- ordered Cs0.25K0.75Cl [Pm-3m], neutral vacancy on the K sublattice (V_K), 32-atom supercell, referenced to the pure elements: PBE+D3 (remark: doubtful: it includes the strain energy of another functional's geometry) defect formation enthalpy ΔH_f 5.16 eV